Calculated properties

compound, symmetry, method, result
La₅Cu₂Zn, I4/mcm, r2SCAN meta-GGA, mean Bader charge on lanthanum atoms 0.85 e; mean Bader charge on copper atoms -1.38 e; mean Bader charge on zinc atoms -1.49 e
Ag₅SnSe₅, C2/m, r2SCAN meta-GGA, mean Bader charge on silver atoms 0.37 e; mean Bader charge on tin atoms 1.24 e; mean Bader charge on selenium atoms -0.62 e
Ca₂HfZrO₆, P2₁/c, r2SCAN meta-GGA, mean Bader charge on calcium atoms 1.60 e; mean Bader charge on hafnium atoms 2.69 e; mean Bader charge on zirconium atoms 2.65 e; mean Bader charge on oxygen atoms -1.42 e
Cm₃SiS₆Cl, P2₁, r2SCAN meta-GGA, mean net Bader charge per curium atom 1.91 e; mean Bader charge on silicon atoms 2.71 e; mean Bader charge on sulfur atoms -1.28 e; mean Bader charge on chlorine atoms -0.75 e
AuRh2S4, Fd-3m, r2SCAN meta-GGA, mean Bader charge on gold atoms 0.27 e; mean Bader charge on rhodium atoms 0.61 e; mean Bader charge on sulfur atoms -0.37 e
Y₃Fe₄Ge₄, C2/m, r2SCAN meta-GGA, mean Bader charge on yttrium atoms 1.63 e; mean Bader charge on iron atoms -0.02 e; mean Bader charge on germanium atoms -1.20 e
Pd₂Cu₅Zn, Pbam, r2SCAN meta-GGA, mean Bader charge on palladium atoms -0.44 e; mean Bader charge on copper atoms 0.10 e; mean Bader charge on zinc atoms 0.40 e
ScZr₂FeCu₂Al₃, Amm2, r2SCAN meta-GGA, mean Bader charge on scandium atoms 1.53 e; mean Bader charge on zirconium atoms 1.39 e; mean Bader charge on iron atoms -2.66 e; mean Bader charge on copper atoms -2.08 e; mean Bader charge on aluminum atoms 0.83 e
Hf₃TiN₄, R-3m, r2SCAN meta-GGA, mean Bader charge on hafnium atoms 2.06 e; mean Bader charge on titanium atoms 1.75 e; mean Bader charge on nitrogen atoms -1.98 e
Ca₂CoIr₃Ga₄, P-4m2, r2SCAN meta-GGA, mean Bader charge on calcium atoms 1.45 e; mean Bader charge on cobalt atoms -0.08 e; mean Bader charge on iridium atoms -1.42 e; mean Bader charge on gallium atoms 0.36 e
Ni₂Pt₃, R-3m, r2SCAN meta-GGA, mean Bader charge on nickel atoms 0.44 e; mean Bader charge on platinum atoms -0.30 e
CdV₃O₇, Pnma, r2SCAN+U, mean Bader charge on cadmium atoms 1.44 e; mean Bader charge on vanadium atoms 2.11 e; mean Bader charge on oxygen atoms -1.11 e
V3CoRh6, P21/m, r2SCAN meta-GGA, mean Bader charge on vanadium atoms 1.17 e; mean Bader charge on cobalt atoms 0.21 e; mean Bader charge on rhodium atoms -0.62 e
Pd6GaSn2, P-62m, r2SCAN meta-GGA, mean Bader charge on palladium atoms -0.34 e; mean Bader charge on gallium atoms 0.63 e; mean Bader charge on tin atoms 0.72 e
ScHf₅Si₄, P4/m, r2SCAN meta-GGA, mean Bader charge on scandium atoms 1.38 e; mean Bader charge on hafnium atoms 1.12 e; mean Bader charge on silicon atoms -1.74 e
Y₂CoAl₄Ge₂, I4/mmm, r2SCAN meta-GGA, mean Bader charge on yttrium atoms 1.54 e; mean Bader charge on cobalt atoms -4.48 e; mean Bader charge on aluminum atoms 1.44 e; mean Bader charge on germanium atoms -2.19 e